First-principles data

Calculations on Ca2La2Zn2Al (space group R3m) (4 + 4 superlattice) with DFT (PBEsol) yield a formation enthalpy of -0.16 eV per atom.
Calculations on MgZrO3 (space group R3c) with r2SCAN meta-GGA (remark: doubtful) yield a CBM effective mass of 1.75 m₀.
With DFT (PBEsol), we obtain for InNiPtY (space group P63mc) a DOS near EF (about ±0.4 eV) of 0.602 states/eV per atom.
Calculations on ordered Mo0.5W0.5B2 (space group R3m) (1 + 1 superlattice) with DFT (PBEsol) yield a formation enthalpy of -0.44 eV per atom.
Calculations on huanzalaite (WMgO4) with HSE06 hybrid DFT yield a CBM effective mass of 2.13 m₀.
Calculations on ZrTaSeTe3 (space group P3m1) with r2SCAN+D3(BJ) yield a mean atomic volume of 27.5 Å^3/atom.
Calculations on Pt3Pd3Nb2 (space group Pmmn) (2 + 2 superlattice) with MACE-MPA-0 (machine-learned potential) yield a modulus of rigidity (Hill average) of 101.4 GPa, a modulus of elasticity (Hill average) of 266.0 GPa, an isotropic Poisson ratio (VRH) of 0.311, a speed of sound (longitudinal, polycrystalline) of 5.094 km s⁻¹, a polycrystalline shear wave velocity of 2.667 km s⁻¹ and a Debye temperature from elastic wave velocities of 353.4 K.
With r2SCAN meta-GGA, we obtain for cubic SnNb3 a ρ of 8.841 g/cm3, a mean nearest-neighbour distance of 2.731 Å, a length of lattice vector a of 5.305 Å and an average distance from Nb to its 14 nearest neighbors of 3.083 Å. As measured, it has a density of 8.91 g/cm³ (x-ray lattice parameters) and a = 5.281 Å (beta-tungsten type, single crystal, cubic phase, above 43 K transformation, x-ray diffraction).
Calculations on a nanosheet of HfSSe (two layers, parallel, Se over Hf) with r2SCAN+D3(BJ) (remark: doubtful) yield an ionization energy of 5.99 eV.
With DFT (PBEsol), we obtain for CuIr4Fe3 (space group P4/mmm) (remark: not the ground state) a mean atomic volume of 12.5 Å^3/atom.
With r2SCAN meta-GGA, we obtain for Al2Ni3Co (space group Cm) (remark: doubtful: it includes the strain energy of another functional's geometry) a formation enthalpy of -0.31 eV per atom.
With r2SCAN+rVV10, we obtain for V3Cr3Sn2 (space group R-3) (2 + 2 superlattice) a DOS near EF (about ±0.4 eV) of 0.679 states/eV per atom.
Calculations on CdPbAs2 (space group I-42d) with DFT-LDA (remark: doubtful: it includes the strain energy of another functional's geometry) yield a formation enthalpy of 0.08 eV per atom.
With rVV10, we obtain for a sheet of BSe (two layers, turned 180°, Se over a hollow) (remark: doubtful: the cell may not be fully relaxed) an ionization energy of 5.50 eV.
Calculations on InHfSc2 (space group P4/mmm) with HISS yield a mean atomic volume of 23.0 Å^3/atom.
With DFT (PBEsol), we obtain for Cr4VNb (space group F-43m) (1 + 1 superlattice) a DOS near EF (about ±0.4 eV) of 1.204 states/eV per atom.
With PET-OMat-S (machine-learned potential), we obtain for NiHf4 (space group I4/mmm) a formation enthalpy of -0.16 eV per atom.
Calculations on AgRuMg2 (space group P4/mmm) with DFT (PBEsol) yield an elastic stiffness coefficient c33 of 138.1 GPa, an elastic stiffness coefficient c44 of 75.01 GPa, a highest zone-center phonon frequency of the computed cell of 317.9 cm^-1, an isotropic Poisson ratio (VRH) of 0.278, a speed of sound (longitudinal, polycrystalline) of 5.122 km s⁻¹ and a polycrystalline shear wave velocity of 2.840 km s⁻¹.
Calculations on Co2Ru2MoNb (space group P-6m2) (1 + 1 superlattice) with MACE-MPA-0 (machine-learned potential) yield a Debye temperature from elastic wave velocities of 463.0 K.
With r2SCAN meta-GGA, we obtain for delafossite CuAlO2 (space group R-3m) a computed energy band gap of 2.25 eV.
Calculations on Zn2IrRuMg2 (space group Cm) (2 + 2 superlattice) with DFT (PBEsol) yield a mean atomic volume of 14.5 Å^3/atom.
With SOGGA, we obtain for RhCoZr4 (space group P4/mmm) (1 + 1 superlattice) a DOS near EF (about ±0.4 eV) of 1.023 states/eV per atom, a spin polarization around the Fermi energy of -4.90 % and a largest local spin magnetic moment μ_spin of 0.774 μ_B.
Calculations on CdCu2GeSe2S2 (space group P-42m) (2 + 2 superlattice) with DFT (PBEsol) yield a mean atomic volume of 21.0 Å^3/atom.
Calculations on MoNbTaZrS8 (space group Pm) (2 + 2 superlattice) with r2SCAN+D3(BJ) yield a net magnetic moment μ of 0.00 Bohr magnetons per atom.
Calculations on Zn2CuLaGe (space group Imm2) with r2SCAN meta-GGA yield a DOS near EF (about ±0.4 eV) of 0.358 states/eV per atom.
With HSE06 hybrid DFT, we obtain for Hf2CTe (space group R3m) a DOS near EF (about ±0.4 eV) of 0.145 states/eV per atom.
With r2SCAN meta-GGA, we obtain for InHfN2 (space group P4/mmm) (1 + 1 superlattice) a DOS near EF (about ±0.4 eV) of 0.266 states/eV per atom.
With BEEF-vdW, we obtain for a nanosheet of GaTeSiAs (two layers, turned 180°, Te over Si) (remark: doubtful) an EA of 4.75 eV.
Calculations on SnCoCuAu (space group Pmmm) with HISS yield a mean atomic volume of 14.6 Å^3/atom.
With PET-OMat-S (machine-learned potential), we obtain for ordered TiFe2Al0.5Ga0.5 (space group Pmma) (2 + 2 superlattice) a bulk modulus K of 150 GPa.
With CAM-B3LYP, we obtain for In2ZnGeAs2P2 (space group P-421m) (2 + 2 superlattice) a computed energy band gap of 3.54 eV.
Calculations on ordered ZnSi0.5Ge0.5PSb (space group P1) (1 + 1 superlattice) with MACE-MPA-0 (machine-learned potential) yield a mean atomic volume of 23.8 Å^3/atom.